Computed values

A Zn atom (bonded to 4 O; 3.76 Å from the defect) at an O vacancy (charge +2; the missing O was bonded to 4 Zn; nearest metals Zn at 2.0 Å, Zn at 2.1 Å, Zn at 2.3 Å, Zn at 2.5 Å and Zn at 3.3 Å) in amorphous indium-zinc oxide (1:5 In:Zn) was studied in DFT (r2SCAN) (remark: such values missed their lab check; a learned potential made the glass; includes a lasting rearrangement of the glass), where its ⁶⁷Zn quadrupolar coupling constant C_Q equals 17.2 MHz and its η (EFG) equals 0.16.

Within HSE06 on r2SCAN geometries, Hg-substituted GaAs (F-43m, 3.12% Hg occupancy on the Ga site, 6.9×10²⁰ cm⁻³) (without spin-orbit coupling, periodic arrangement of neutral dopant atoms, undoped bulk r2SCAN cell dimensions) (remark: not checked against measurements) is found to have a hole Fermi energy E$_{v}$ − E$_{F}$ of the undoped host at equal hole density in the rigid-band approximation of 0.228 eV and an electronic density of states at E$_{F}$ from the undoped band structure, held rigid with the same number of valence band holes of 4.7e+21 per eV per cm³.

An O atom (bonded to 2 Ga and 1 Zn; 3.97 Å from the defect) at interstitial H (charge -1; as H on metal; nearest metals Zn at 1.6 Å, Ga at 1.7 Å, Ga at 3.5 Å, In at 3.5 Å and In at 3.6 Å) in amorphous In-Ga-Zn oxide (In:Ga:Zn = 1:1:2) was studied in DFT (r2SCAN) (remark: not checked against measurements; a learned potential made the glass; usually not the lowest form at this charge; without the cell's charged background, about 0.2 eV higher per unit of positive charge; with the core hole its sign may differ), where its initial-state O 1s core-level binding energy shift relative to the O average in the defect-free film equals 0.23 eV and its initial-state chemical shift of the O 1s XPS binding energy from the same atom's defect-free value equals -0.01 eV.

diffusive transport of silicon along the Σ3[1$\bar{1}$0](111) symmetric tilt GB in copper (fcc) was studied in DFT (r2SCAN) (remark: this method missed its lab check), where its Si–V pair migration energy along [1$\bar{1}$0] (Cu sites) equals 0.75 eV and its Si–V pair migration energy along [11$\bar{2}$] (Cu sites) equals 0.75 eV.

gaseous LiI (name: lithium iodide) was studied in binary-encounter-Bethe (BEB) theory on G0W0 levels//ωB97X-D3(BJ) (remark: this method missed its lab check), where its peak electron-impact TICS equals 9.44 Å².

The $\mathrm{Ti_{Hf}}$ defect in HfO$_{2}$ (hafnium oxide) [Pca2$_{1}$, #29] (charge -1, spin 1/2, about C1 symmetry, nucleus: Hf with 7 O at 2.05 to 2.27 Å, 3.54 Å from the atom with the most spin) was studied in hybrid DFT (HSE06) (remark: hardly checked against measurements for such a metal; the electron may be partly the host's own; the isotropic part lacks core polarization), where its ¹⁷⁷Hf Fermi contact hyperfine interaction equals 4.74 MHz and its dipolar ¹⁷⁷Hf hyperfine coupling constant T (A∥ = a$_{iso}$ + 2T) equals 0.20 MHz.

an extra Re atom in amorphous Ru80P20 (relaxed from the largest voids, mean over sites) was studied in PBEsol on r2SCAN geometries (remark: not checked against measurements; a learned potential made the glass), where its E$_{sol}$ (ref. bulk Re) equals 0.78 eV and its E$_{sol}$ at the saddle point of the easiest hop, referenced to bulk Re equals 2.08 eV.

Within RPBE on rescaled r2SCAN geometries, a freestanding 0.62-nm-thick (110)-oriented thin film of CoSi (cobalt monosilicide) [P2$_{1}$3, #198] (N = 12 layers, Si-terminated both sides, cleaved 0.58 Å above the next mixed Co/Si layer, Cl coverage 3.7 atoms/nm² (ordered, top face only), T = 300 K, current ∥ [001]) (remark: not checked against measurements; functionals differ widely on its moments) is found to have a ballistic conductance per unit width for a Fermi level shift of -0.2 eV of 2.21 G₀/nm, a ballistic conductance per unit width for a Fermi level shift of -0.1 eV of 2.63 G₀/nm, a ballistic conductance per unit width for a Fermi level shift of +0.1 eV of 2.46 G₀/nm and a ballistic conductance per unit width for a Fermi level shift of +0.2 eV of 2.26 G₀/nm.

The band of the rock of CH2 bonded to C and N (mixed with the rock of CH3 bonded to C; one mode per cell) at the reacting site after the step Ge-H* + Hf(NEtMe)4 → Ge-NEtMe* + HfH(NEtMe)3 on Ge(100)-(2×1)-H phase with all dimers doubly occupied as H–Ge–Ge–H (simulation cell of 1.3 nm²) was studied in DFT (PBEsol) (remark: not checked against measurements; the product may have lower forms; rough, from few k-points), where its integrated IR absorption intensity per cell, summed over both in-plane polarisations equals 2.2 km/mol.

Within HSE06-D3(BJ)//r2SCAN+rVV10 with a ωB97M-V cluster correction, the etch step (*O)3Si(OH) + HF(g) + NH3(g) → (*O)2SiF(OH) + *OH + NH3(g) (HF breaking the Si-O back bond, with NH3 as the proton's relay) on a-SiO$_{2}$ with a free-OH surface coverage of 1.4 groups/nm² (at the silicon atom originally bound to oxygen at 1.62, 1.63, 1.65 and 1.66 Å, with the 1.66 Å bond being cleaved, 1.45 nm² slab model) (remark: not checked against measurements; one patch of a glass that a learned potential made; one site of one small amorphous model; the surface is metastable, as it has a lower form) is found to have a pre-reaction coadsorption energy of the two molecules (negative values indicate binding) of -1.34 eV and an adsorbed product complex energy with respect to the isolated reactants of -2.69 eV.

Within transition-state theory with Eckart tunneling on ωB97M-V//ωB97X-D3(BJ), the ligand-exchange pathway from GeH$_{4}$ + TiCl$_{4}$ to GeH$_{3}$Cl + TiHCl$_{3}$ in the gas phase (remark: not checked against measurements) is found to have a high-pressure-limit log₁₀(reaction efficiency per collision) at 100 °C of -23.5, a high-pressure-limit log₁₀(reaction efficiency per collision) at 200 °C of -19.2, a high-pressure-limit log₁₀(reaction efficiency per collision) at 300 °C of -16.4 and a high-pressure-limit log₁₀(reaction efficiency per collision) at 400 °C of -14.5.

The $\mathrm{La_{Mg}}$ defect in ordered Mg$_{0.25}$Zn$_{0.75}$Se [P$\bar{4}$3m, #215] (alloy with an ordered atomic arrangement) was studied in r2SCAN with HSE06 band edges (remark: this method missed its lab check), where its maximum stable charge state equals 1 e and its lowest stable charge state q equals 0.00 e.